r2SCAN+rVV10 gives polar orthorhombic (Pca21) HfO₂ with Gd on 3.12% of the cation sites and F on 1.56% of the anion sites (stress-free cell, one SQS of composition Hf₃₁GdO₆₃F, uniform +P to -P reversal, polar ↔ spacer layers) (remark: this method missed its lab check; another path to the same state is lower; real films switch at far lower fields) an intrinsic coercive field from the maximum slope of the switching path, forward of 17.2 MV/cm and an intrinsic coercive field for backward switching, from the steepest slope of the energy path of 15.4 MV/cm.
r2SCAN+rVV10 predicts that Mo2/Cu(111) (lowest-lying isomer found, unreacted with the support) (remark: this method missed its lab check) has an E_b = [n E_adatom/slab − E_cluster/slab − (n − 1) E_slab]/n of 1.01 eV, an energy to remove one atom from the cluster as an isolated adatom of 2.02 eV, a formation energy per atom with respect to bulk metal of 2.44 eV and a binding energy per atom relative to free atoms (positive = bound) of 3.55 eV.
DFT-r2SCAN predicts that an O atom (neighbours Ga at 1.86 Å (which has 3 O), Ga at 2.01 Å (5 O), In at 2.14 Å (6 O), Zn at 2.21 Å (5 O); 3.04 Å from the defect) at an O vacancy (charge +1; the missing O was bonded to 1 In, 2 Ga and 1 Zn; nearest metals Ga at 1.8 Å, In at 2.4 Å, Ga at 2.4 Å, Zn at 2.4 Å and Ga at 3.5 Å) in a-InGaZnO (In:Ga:Zn = 1:2:1) (remark: a learned potential made the glass; this form is never the stable one in HSE06) has a s-orbital spin population in the atom's PAW sphere of 0.005 electrons and a p spin population ρ_p inside the atom's PAW sphere of 0.055 electrons.
PBEsol + Boltzmann transport with a constant mean free path gives NaIrO₃ [Cmcm] (r2SCAN-relaxed structure, a < c < b) (remark: not checked against measurements) a three-axis average of the transverse orbital MR at a field-mean free path product of 100 T nm of 1.0 %, a three-axis average of the transverse orbital MR at a field-mean free path product of 1000 T nm of 33 %, a longitudinal orbital magnetoresistance Δρ/ρ at Bℓ = 100 T nm, averaged over three axes of 1.0 % and a longitudinal orbital magnetoresistance Δρ/ρ at Bℓ = 1000 T nm, averaged over three axes of 23 %.
optB88-vdW//rev-vdW-DF2 predicts that the reaction CH3N(C)CHCN(CH2)CH3* → CH3N(C)CHCN(CH)CH3* + H* on Co(0001) (remark: the same calculation in rev-vdW-DF2 missed its lab check) has a reaction barrier measured from the adsorbed reactant of 0.52 eV.
ωB97M-V//ωB97X-D3(BJ) gives the gas-phase dissociative electron attachment e⁻ + SbF2Br → SbF2⁻ + Br (remark: not checked against measurements) a thermodynamic energy threshold E_thr at 0 K of 1.52 eV.
ωB97M-V/SMD//B3LYP-D4 predicts that the aqueous cleavage of the Zr-O bond of Zr(OH)3-OZr(OH)3 (a cluster model of ZrO2) by HF with H3O⁺ (3 further explicit waters, etchant at 1 mol/L, its parts already together, a path on which the metal first binds the new group) (remark: this method missed its lab check; the metal has fewer neighbors than in many solids, so may react far more easily than its film; the metal may hold too few waters; ωB97M-V's barriers on metals are below measured ones; forms with a further bridge, which can be much lower, were left out) has an overall free-energy barrier ΔG‡ (25 °C, largest climb from the reactants or any earlier minimum) of 50.0 kJ mol⁻¹ and a decadic logarithm of the Eyring–Polanyi rate per bond in s⁻¹ at 25 °C with the pre-formed etchant complex at 1 mol dm⁻³ of 4.0.
HSE06-D3//r2SCAN+rVV10 predicts that EtCOOH adsorbed on Si(100)-(2×1), with one H on each dimer atom (coverage 0.85 per nm², reacted: 1 of its O on 1 Si, 1 of its C on 1 Si, inserted into a surface bond, and in the surface 1 Si-Si bond opened) (remark: not checked against measurements; other products may be lower) has an adsorption energy of the reacted state relative to the gas-phase molecule (negative if exothermic) of -0.62 eV.